First-principles data

Crystal & Space group & System & Theory & Result \\
\hline
Pt4NiCuGa2 & P4/mmm & - & LDA & density of states within about 0.2 eV of the Fermi level 0.534 states/eV per atom \\
In3Ga2Sb5 & I-4m2 & +1.5% shear strain between [110] and [001] & PBEsol & calculated band gap 0.00 eV \\